Calculations on a 2D form of ordered InSe₀.₅S₀.₅ (No. 156) (number of layers: 3) with HSE06 (remark: doubtful) yield an electron affinity of 4.5 eV. Calculations on the (112̄0) surface plane of ordered AlP₀.₅As₀.₅ (No. 160) (3.9 Å thick) with HSE03 yield an electron affinity of 3.6 eV. Calculations on a 2D form of BiSbSeTe₂ with HSE06@PBE (remark: doubtful) yield an electron affinity of 4.7 eV. Calculations on a 2D form of Si₃AsP₂ with HSE06 (remark: doubtful) yield an electron affinity of 3.6 eV. With BLYP, we obtain for the (100) surface plane of CuGaO₂ (No. 33) (5.3 Å thick) an electron affinity of 4.1 eV. With LDA+SOC, we obtain for the (110) surface plane of B2 CsBr (9.0 Å thick) an electron affinity of 1.7 eV. Calculations on a thin (001)-oriented layer of HfO₂ (roughly 8 Å in thickness, outermost O sites occupied by Se) with PBEsol yield an electron affinity of 4.9 eV. With PBE, we obtain for the (112̄0) surface plane of MgSnN₂ (No. 156) (3.5 Å thick) an electron affinity of 4.3 eV. With PBE, we obtain for a 2D form of GeSi₃H (Cl substitution at the outermost H sites) an electron affinity of 5.1 eV. Calculations on the (110) surface plane of PbSnTe₂ (No. 123) (16.2 Å thick) with PBE yield an electron affinity of 3.8 eV. With rev-vdW-DF2, we obtain for a sheet of Mo2SeTe3 (Pmn21) (2 layers) (remark: doubtful) an electron affinity of 3.9 eV. Calculations on a 2D form of ordered GeS₀.₅Se₀.₅ (in-plane strain ε_xx = ε_yy = -1.2%) with SCAN yield an electron affinity of 3.4 eV. With r2SCAN, we obtain for the (112̄0) surface plane of MgS₂ (No. 166) (10.0 Å thick) an electron affinity of 3.8 eV. Calculations on the (11-20) surface of KO3Cl phase II (R3m) (8.6 Å film) with r2SCAN (remark: doubtful) yield an electron affinity of 0.8 eV. With PBEsol, we obtain for the (010) surface plane of ordered BiSbSe₀.₅Te₂.₅ (No. 8) (8.6 Å thick) an electron affinity of 4.3 eV. With PBEsol, we obtain for the (100) surface of SnSi5 (I-4m2) (7.9 Å film, hydrogen-capped) an electron affinity of 3.7 eV.